Calculated properties

Crystal & Case & Functional & Remark & Result \\
\hline
amorphous In-Ga-Zn oxide (In:Ga:Zn = 1:1:2) & Zn atom (bonded to 4 O; 2.97 Å from the defect) at an O vacancy (charge 0; the missing O was bonded to 2 In and 2 Zn; nearest metals Zn at 1.7 Å, In at 1.7 Å, In at 2.3 Å, Zn at 3.0 Å and Ga at 3.5 Å) & HSE06 on r2SCAN geometries & such values missed their lab check; a learned potential made the glass; the structure isn't a minimum in HSE06 & ⁶⁷Zn NMR quadrupolar coupling parameter C_Q 37.2 MHz \\
amorphous phase of In-Ga-Zn-O with 4:2:3 cation stoichiometry & Zn atom (bonded to 4 O; 2.32 Å from the defect) at interstitial H (charge -1; as a hydroxyl; nearest metals Zn at 2.3 Å, Ga at 2.5 Å, Zn at 2.6 Å, In at 2.8 Å and Zn at 2.9 Å) & r2SCAN & such values missed their lab check; a learned potential made the glass; it may ionize in a larger cell; metals trap two of the electrons, and in HSE06 such forms are almost never as stable as charge +1; includes a lasting rearrangement of the glass; the sign means little, as η is near 1 & ⁶⁷Zn NMR quadrupolar coupling parameter C_Q 22.1 MHz; asymmetry parameter η of the electric field gradient tensor 0.91 \\
amorphous GaZnO_x (Ga/Zn = 5/1) & Zn atom (bonded to 4 O and 1 H; to 5 O without the defect; 1.93 Å from the defect) at an O vacancy holding one H (charge -1; as H on metal; the missing O was bonded to 2 Ga and 2 Zn; nearest metals Ga at 1.4 Å, Ga at 1.7 Å, Ga at 2.1 Å, Ga at 3.0 Å and Ga at 3.6 Å) & r2SCAN & such values missed their lab check; a learned potential made the glass; metals trap two of the electrons, and in HSE06 such forms are almost never as stable as charge +1 & ⁶⁷Zn NMR quadrupolar coupling parameter C_Q -12.1 MHz; asymmetry parameter η of the electric field gradient tensor 0.79 \\
amorphous phase of In-Ga-Zn-O with 1:3:6 cation stoichiometry & Zn atom (bonded to 4 O; 3.99 Å from the defect) at an O vacancy holding one H (charge +1; as H on metal; the missing O was bonded to 1 Ga and 3 Zn; nearest metals Zn at 1.7 Å, Zn at 1.9 Å, Zn at 2.2 Å, Ga at 2.9 Å and Zn at 2.9 Å) & LAK on r2SCAN geometries & such values missed their lab check; a learned potential made the glass & ⁶⁷Zn NMR quadrupolar coupling parameter C_Q -17.9 MHz \\
amorphous phase of InGaZnO4 (270 K/ps quench) & Zn atom (neighbours O at 1.88, 1.94 and 2.11 Å; H at 1.67 Å; nearest metal In at 2.98 Å; 1.67 Å from the defect) at interstitial H (charge -1; as H on metal; nearest metals Zn at 1.7 Å, In at 1.8 Å, Ga at 3.0 Å, Zn at 3.0 Å and Ga at 3.5 Å) & r2SCAN & such values missed their lab check; a learned potential made the glass; usually not the lowest form at this charge & ⁶⁷Zn NMR quadrupolar coupling parameter C_Q 24.5 MHz; asymmetry parameter η of the electric field gradient tensor 0.80 \\
amorphous In-Ga-Zn oxide (In:Ga:Zn = 1:1:4) & Zn atom (bonded to 5 O; 3.78 Å from the defect) at interstitial H (charge -1; as H on metal; nearest metals Zn at 1.7 Å, Zn at 1.8 Å, Zn at 2.2 Å, Zn at 2.7 Å and Zn at 2.9 Å) & LAK on r2SCAN geometries & such values missed their lab check; a learned potential made the glass; usually not the lowest form at this charge & ⁶⁷Zn NMR quadrupolar coupling parameter C_Q 27.9 MHz \\
amorphous phase of In-Ga-Zn-O with 2:1:1 cation stoichiometry & Zn atom (bonded to 4 O; 2.69 Å from the defect) at interstitial H (charge -1; as a hydroxyl; nearest metals Ga at 2.4 Å, In at 2.5 Å, In at 2.6 Å, Zn at 2.7 Å and In at 3.0 Å) & r2SCAN & such values missed their lab check; a learned potential made the glass; it may ionize in a larger cell; metals trap two of the electrons, and in HSE06 such forms are almost never as stable as charge +1; the sign means little, as η is near 1 & ⁶⁷Zn NMR quadrupolar coupling parameter C_Q 25.6 MHz; asymmetry parameter η of the electric field gradient tensor 0.91 \\
amorphous phase of In-Ga-Zn-O with 5:1:3 cation stoichiometry & Zn atom (bonded to 4 O; to 5 O without the defect; 2.62 Å from the defect) at an O vacancy holding two H (charge +2; as one H on metal and a hydroxyl; the missing O was bonded to 3 In and 1 Zn; nearest metals In at 2.0 Å, In at 2.5 Å, In at 2.6 Å, Zn at 2.6 Å and In at 3.6 Å) & LAK on r2SCAN geometries & such values missed their lab check; a learned potential made the glass & ⁶⁷Zn NMR quadrupolar coupling parameter C_Q 46.9 MHz \\
amorphous In-Ga-Zn oxide (In:Ga:Zn = 2:1:3) & Zn atom (bonded to 4 O; 2.40 Å from the defect) at interstitial H (charge -1; as a hydroxyl; nearest metals Zn at 2.4 Å, Zn at 2.6 Å, In at 2.7 Å, In at 2.7 Å and Zn at 2.8 Å) & r2SCAN & such values missed their lab check; a learned potential made the glass; it may ionize in a larger cell; metals trap two of the electrons, and in HSE06 such forms are almost never as stable as charge +1; includes a lasting rearrangement of the glass & ⁶⁷Zn NMR quadrupolar coupling parameter C_Q 21.3 MHz; asymmetry parameter η of the electric field gradient tensor 0.70 \\
amorphous Ga-Zn oxide (Ga:Zn = 1:5) & Zn atom (bonded to 4 O; 3.53 Å from the defect) at interstitial H (charge -1; as H on metal; nearest metals Zn at 1.6 Å, Zn at 2.7 Å, Zn at 2.8 Å, Zn at 3.0 Å and Zn at 3.2 Å) & HSE06 on r2SCAN geometries & such values missed their lab check; a learned potential made the glass; usually not the lowest form at this charge; includes a lasting rearrangement of the glass & ⁶⁷Zn NMR quadrupolar coupling parameter C_Q 17.6 MHz \\
amorphous phase of In-Ga-Zn-O with 3:1:2 cation stoichiometry & Zn atom (bonded to 5 O at 1.98 to 2.42 Å), defect-free, quenched sample 5 & HSE06 on r2SCAN geometries & such values missed their lab check; a learned potential made the glass; the sign means little, as η is near 1 & ⁶⁷Zn NMR quadrupolar coupling parameter C_Q -8.2 MHz \\
amorphous In-Ga-Zn oxide (In:Ga:Zn = 2:2:1) & Zn atom (bonded to 4 O; 3.28 Å from the defect) at interstitial H (charge -1; as H on metal; nearest metals In at 1.8 Å, Ga at 1.9 Å, Zn at 3.3 Å, In at 3.4 Å and In at 3.4 Å) & HSE06 on r2SCAN geometries & such values missed their lab check; a learned potential made the glass; usually not the lowest form at this charge; includes a lasting rearrangement of the glass; the sign means little, as η is near 1 & ⁶⁷Zn NMR quadrupolar coupling parameter C_Q -22.0 MHz \\
amorphous InZnO_x (In/Zn = 1/3) & Zn atom (bonded to 4 O; 2.75 Å from the defect) at an O vacancy holding two H (charge +2; as one H on metal and a hydroxyl; the missing O was bonded to 3 In and 1 Zn; nearest metals Zn at 2.1 Å, In at 2.1 Å, In at 2.2 Å, In at 2.7 Å and Zn at 2.8 Å) & LAK on r2SCAN geometries & such values missed their lab check; a learned potential made the glass & ⁶⁷Zn NMR quadrupolar coupling parameter C_Q 16.8 MHz \\